Simulation summary

SiO2 (space group Cc), (010) face, 12.8 Å film; HSE06@PBE; calculated band gap: 3.75 eV [lab value: bulk SiO2 (phase not stated): band gap 9.0 eV (300 K)]
In3GaTe2Se2 (space group C2), (100) face, 8.1 Å film; r2SCAN (remark: doubtful: the cells may differ in a second way, such as a distortion that only some of them made, so their differences needn't come from the stated change); surface formation energy: 0.10 J m-2